DFT results

## AlCo₄Ti₅ (space group P4/mmm, No. 123), (110) surface, 4.1 Å film
EAM (force field) results
surface energy: 1.6 J/m²

## HfTe2Cl2 (space group C2/m), (001) surface, 12.9 Å film
DFT (PBEsol) results
surface energy: 0.0 J/m²

## As₂Co₂La (space group I4/mmm, No. 139), (101) surface, 3.7 Å film
DFT (PBEsol) results
surface energy: 1.2 J/m²

## nickel, (111) surface, 12.0 Å film
CHGNet 0.3.0 (machine-learned potential) results
surface energy: 1.7 J/m²
experiment: Ni (Fm-3m): mean surface energy 1.82 J/m²

## Co₂Ni (space group I4₁/amd, No. 141), (001) surface, 15.5 Å film
BEEF-vdW results
remark: doubtful: it includes the strain energy of another functional's geometry
surface energy: 2.4 J/m²

## AgCoF₄ (space group Cmmm, No. 65), (010) surface, 10.9 Å film
PBEsol+U results
remark: not the ground state
surface energy: 0.3 J/m²

## Hf₂NiZr (space group P4/mmm, No. 123), (110) surface, 6.7 Å film
HSE06 hybrid DFT results
remark: doubtful: it includes the strain energy of another functional's geometry
surface energy: 1.7 J/m²

## Ag₂BaSe₂SiTe₂ (space group Fmm2, No. 42), (110) surface, 7.3 Å film
MACE-MPA-0 (machine-learned potential) results
surface energy: 0.2 J/m²

## RbS₂Sb (space group P1̄, No. 2), (001) surface, 11.5 Å film
r2SCAN meta-GGA results
surface energy: 0.2 J/m²

## Bi₃Sb₂Te₂ (space group C2/m, No. 12), (100) surface, 21.6 Å film
DFT (PBEsol) results
surface energy: 0.3 J/m²

## Au₃Pt (space group Pmmm, No. 47), (110) surface, 11.6 Å film
DFT (PBEsol) results
surface energy: 1.2 J/m²

## GeLaPRu₂ (space group I4mm, No. 107), (100) surface, 4.1 Å film
SG4 results
remark: doubtful: it includes the strain energy of another functional's geometry
surface energy: 2.0 J/m²

## GeMo₅Nb₆ (space group Immm, No. 71), (001) surface, 6.8 Å film
HSE03 results
remark: doubtful: it includes the strain energy of another functional's geometry
surface energy: 3.1 J/m²

## F₃Pb (space group Fm3̄m, No. 225), (001) surface, 9.0 Å film
r2SCAN+rVV10+SOC results
surface energy: 0.2 J/m²

## ordered Hg₀.₄Zn₀.₆Te (space group I4̄m2, No. 119), (100) surface, 8.8 Å film
PET-OMAD-S+D3(BJ) (machine-learned potential) results
surface energy: 0.5 J/m²

## AsRhS (space group P2₁3, No. 198), (001) surface, 8.6 Å film
HSE06 hybrid DFT results
surface energy: 1.2 J/m²

## Ti2PtCuAl2 (space group P-6m2), (11-20) surface, 8.7 Å film
r2SCAN+SOC results
remark: doubtful: it includes the strain energy of another functional's geometry
surface energy: 1.9 J/m²

## Cu₈P (space group I4/mmm, No. 139), (100) surface, 7.6 Å film
vdW-DF2 results
remark: doubtful: it includes the strain energy of another functional's geometry
surface energy: 1.0 J/m²

## AgS₂Y (space group P4̄2₁m, No. 113), (001) surface, 8.2 Å film
HSE06 hybrid DFT results
surface energy: 0.5 J/m²

## FeNiPdPt (space group I4̄m2, No. 119), (100) surface, 7.6 Å film
PET-OMat-S (machine-learned potential) results
surface energy: 1.9 J/m²

## BeHg₃Te₄ (space group I4̄2m, No. 121), (100) surface, 6.3 Å film
DFT (PBEsol) results
surface energy: 0.4 J/m²

## ScFeSi (space group I4/mmm), (100) surface, 3.8 Å film
r2SCAN meta-GGA results
remark: doubtful
surface energy: 1.9 J/m²

## InTi₅ (space group Amm2, No. 38), (010) surface, 5.9 Å film
r2SCAN meta-GGA results
remark: doubtful: the cells may differ in a second way, such as a distortion that only some of them made, so their differences needn't come from the stated change
surface energy: 1.6 J/m²

## Pd₂PtZn₃Zr₃ (space group P6̄2m, No. 189), (101̄0) surface, 18.5 Å film
DFT-LDA results
remark: doubtful: it includes the strain energy of another functional's geometry
surface energy: 2.4 J/m²

## barium zirconium oxide (space group R3̄c, No. 167), (101̄0) surface, 6.8 Å film
rigid-ion Morse (force field) results
remark: doubtful
surface energy: 2.3 J/m²

## wolframite-type scandium orthotantalate, (110) surface, 11.0 Å film
MS2 results
remark: doubtful: it includes the strain energy of another functional's geometry
surface energy: 1.6 J/m²

## PbS₂Sn (space group P3̄m1, No. 164), (101̄0) surface, 11.9 Å film
HISS results
remark: doubtful: it includes the strain energy of another functional's geometry
surface energy: 0.1 J/m²

## CaCo2Sb2 (space group I4/mmm), (101) surface, 11.8 Å film
optPBE-vdW results
remark: doubtful: it includes the strain energy of another functional's geometry
surface energy: 1.0 J/m²

## KRhF6 (space group R-3), (11-20) surface, 11.2 Å film
HSE12s results
remark: doubtful: it includes the strain energy of another functional's geometry
surface energy: 0.0 J/m²

## Ag3Cu2Al2 (space group R3m), (11-20) surface, 4.2 Å film
PET-MAD-S 1.6 (machine-learned potential) results
surface energy: 1.3 J/m²

## Si₄TaW (space group P4/mmm, No. 123), (110) surface, 6.8 Å film
DFT (PBEsol) results
surface energy: 2.5 J/m²

## Ir₈Nb (space group I4/mmm, No. 139), (110) surface, 17.4 Å film
r2SCAN+SOC results
remark: doubtful: it includes the strain energy of another functional's geometry
surface energy: 3.0 J/m²